ordered In0.5Ga0.5Bi [P3m1, No. 156] was studied in hybrid DFT (HSE06), where its formation energy equals 0.0 eV/atom.
GaAl4N2P3 [I-4m2] (-0.8% biaxial strain in the (001) plane) was studied in SG4, where its lowest optical phonon at the zone centre (negative if imaginary) equals 79.86 cm⁻¹.
Within DFT (r2SCAN), As2MgS6 [C2/m, No. 12] (remark: doubtful: it relaxed to a cell whose proportions differ from the given one's by over 8%; without LO-TO splitting) is found to have a highest zone-center phonon frequency of 446 cm-1.
Within PET-MAD-S 1.6 (machine-learned potential), SrTl2P2 (strontium thallium phosphide) [C2/m, No. 12] is found to have a volume of 28 Å³/atom.
BeZn2CdSeTe3 [Pm] (at 2 GPa) was studied in DFT (LDA), where its calculated smallest direct gap equals 0.784 eV.
HfTa2Pt2S10 [C2/m] (-0.75% biaxial strain in the (100) plane) was studied in r²SCAN+D3(BJ) (remark: without LO-TO splitting), where its highest zone-center phonon frequency equals 379 cm-1.
CaVPt2Sn [I-4m2] was studied in DFT-PBEsol, where its density of states within about 0.2 eV of the Fermi level equals 0.669 states/eV per atom, its shear modulus (Hill average) equals 31.79 GPa, its Young's modulus (Hill average) equals 88.02 GPa, its elastic constant C11 equals 149.1 GPa, its elastic constant C12 equals 97.31 GPa and its elastic constant C13 equals 116.8 GPa.
Within DFT-PBEsol, ordered Mg0.8Zn0.2O [R-3m, No. 166] (+1.6% isotropic strain within the (0001) plane) is found to have a volume of 10 Å³/atom.